DFT results

* Si at the Σ5 (001) twist grain boundary in bcc Mo, substituting for Mo, 1.01 solute atoms per nm²: LAK + Landauer transport (remark: the same calculation in r2SCAN missed its lab check on pure metals' clean boundaries; may not be converged) specific resistance added to the clean boundary's 0.030 fΩ m², specific resistance 1.22 fΩ m², mean electron reflection probability 59.3 %, Landauer conductance per area 0.4869 ×10¹⁵ S/m²
* gaseous Zn(CH2tBu)Cl⁺, doublet, cation of: chloro(neopentyl)zinc: ωB97X-D3(BJ) zero-point energy 4.043 eV
* an O vacancy in amorphous In-Zn oxide (In:Zn = 1:5), 150-atom sample no. 5: r²SCAN (remark: a learned potential made the glass; not checked against measurements; the RPA puts such levels lower in energy) transition level below conduction band (+2/0, between each charge's most stable site) -0.31 eV
* amorphous oxide with a metal composition of In:Ga:Zn = 2:1:2, In atom (bonded to 6 O; 2.76 Å from the defect) at an O vacancy holding two H (charge +2; as one H on metal and a hydroxyl; the missing O was bonded to 2 In and 2 Zn; nearest metals In at 2.2 Å, In at 2.6 Å, Zn at 2.7 Å, Zn at 3.0 Å and In at 3.8 Å): r²SCAN (remark: not checked against measurements; a learned potential made the glass; the structure isn't a minimum in HSE06; without the cell's charged background, about 0.2 eV higher per unit of positive charge; with the core hole its sign may differ) initial-state In 1s binding-energy shift (relative to its element's mean in the defect-free film) 0.23 eV, initial-state In 1s binding-energy shift (relative to the same atom without the defect) 0.23 eV